Calculated properties

## Si$_{44}$N$_{62}$H$_{26}$ model of a-SiN:H with 20% hydrogen content, one N2 molecule, at one cell's lowest site, centred 2.13 Å from the nearest atom of the undisturbed glass, closest contact N to H 2.11 Å, at rest
r²SCAN+rVV10 results
remark: the glass is a bond-switching model; for the intact gas, which may also react with the glass
Bader charge of the molecule: -0.06 e
bond length in the molecule: 1.113 Å
largest displacement of an atom of the glass: 0.27 Å
strain energy of the glass: 0.14 eV

## phosphosilicate glass with one P to eight Si (modelled as Si32P4O74), one HCl molecule, at one cell's bottleneck, in a ring of 9 Si, 1 P and 10 O atoms, centred 2.23 Å from the nearest atom of the undisturbed glass, closest contact H to O 2.14 Å, at the transition state
r²SCAN+rVV10 results
remark: the glass is a bond-switching model; for the intact gas, which may also react with the glass
Bader charge of the molecule: 0.01 e
bond length in the molecule: 1.284 Å
largest displacement of an atom of the glass: 0.70 Å
strain energy of the glass: 0.71 eV

## densified non-crystalline SiO$_2$, one Cl2 molecule, at one cell's bottleneck, in a ring of 9 Si and 9 O atoms, centred 1.96 Å from the nearest atom of the undisturbed glass, closest contact Cl to O 2.59 Å, at the transition state
r²SCAN+rVV10 results
remark: the glass is a bond-switching model; for the intact gas, which may also react with the glass
Bader charge of the molecule: 0.01 e
bond length in the molecule: 1.966 Å
largest displacement of an atom of the glass: 0.68 Å
strain energy of the glass: 1.36 eV

## amorphous silicon oxycarbide with 9% C and no H (modelled as Si42C10O64), one CH4 molecule, at one cell's bottleneck, in a ring of 7 Si and 7 O atoms, centred 2.31 Å from the nearest atom of the undisturbed glass, closest contact H to O 2.12 Å, at the transition state
r²SCAN+rVV10 results
remark: the glass is a bond-switching model
Bader charge of the molecule: 0.00 e
longest bond length in the molecule: 1.087 Å
largest displacement of an atom of the glass: 0.32 Å
strain energy of the glass: 0.47 eV